At the r²SCAN-D4/SMD//B3LYP-D4 level, the aqueous oxidation of the Si-Si bond of SiH2(OH)-SiH2CH3 (a cluster model of carbon-doped silicon) by peracetic acid (3 more waters included explicitly, 1 mol dm⁻³ etchant, oxidation proceeds stepwise) (remark: this method missed its lab check; in ωB97M-V/SMD it lies below a neighboring minimum, so is no barrier from that side) shows a G<sub>rel</sub> of the 1st TS (Si–O formation with 2-fold H transfer, 25 °C, separated reactants as reference) of 57.4 kJ mol⁻¹ and a relative Gibbs energy of TS2 (2 H transfers, 25 °C, separated reactants = 0) of 57.8 kJ mol⁻¹.
At the DD-RSH-CAM level, an Ag-on-In substitution (Ag<sub>In</sub>) in ordered In<sub>0.125</sub>Al<sub>0.875</sub>N in Cm (ordered phase of the alloy) shows a closest silver–nitrogen distance, charge state -2 of 2.21 Å and a displacement of Ag from the lattice site in charge state -2 of 0.12 Å.
At the ωB97M-V//ωB97X-D3(BJ) level, the gas-phase electron-impact dissociative ionization BOCl + e⁻ → O⁺ + BCl + 2e⁻ (remark: not checked against measurements; unsure, as CCSD(T) disagrees) shows a thermochemical threshold E<sub>th</sub>(0 K) of 21.97 eV.
According to PBE0-D3(BJ)/SMD//B3LYP-D4, Si–O bond cleavage in Si(OSiH<sub>3</sub>)F<sub>2</sub>-OSiH<sub>3</sub> (SiO<sub>2</sub> cluster model) by acetic acid in aqueous solution (3 additional explicit H₂O, etchant at 1 mol L⁻¹, associative reaction path) (remark: this method missed its lab check; the change with temperature is unreliable) has a per-bond log10 TST rate (rate in s⁻¹) for 1 M etchant at T = 80 °C of -1.2.
According to LAK on r²SCAN geometries, a Ga atom (bonded to 4 O; 2.71 Å from the defect) at interstitial H (charge -1; as H on metal; nearest metals Zn at 1.6 Å, Zn at 1.7 Å, Ga at 2.7 Å, In at 2.9 Å and In at 3.3 Å) in amorphous InGaZnO<sub>4</sub> quenched at 3 K/ps (remark: such values missed their lab check; a learned potential made the glass; usually not the lowest form at this charge) has a ⁷¹Ga C_Q of 19.6 MHz.
At the ωB97X-D3(BJ) level, gaseous FeCl2⁻ (quartet, anion of: iron dichloride) shows a zero-point energy of 0.055 eV.
According to HSE06 on r²SCAN+rVV10 geometries, a freestanding HfO<sub>2</sub> membrane with (010) faces and 6 cation layers, derived from the monoclinic P21/c polymorph (no adsorbates) (remark: this method missed its lab check; the k-mesh can miss a band edge) has an ionisation energy from the bulk band edge (mean of both faces) of 9.02 eV.
At the DFT-r2SCAN level, a complex of hydrogen with a Ge dangling bond (back-bonded to 2 Ge + 1 O) in the near-interface region of Al<sub>2</sub>O<sub>3</sub> on Ge(001) (depth 0.8 Å in the Ge, upper (001) face against Al<sub>2</sub>O<sub>3</sub>, interface 1) (remark: one site in one model; a lower structure may be missing; not checked against measurements) shows a passivation reaction energy ΔE<sub>r</sub> (products minus reactants, H<sub>2</sub> molecules as the atom reservoir, E<sub>F</sub> at mid-gap of Ge) of -0.56 eV.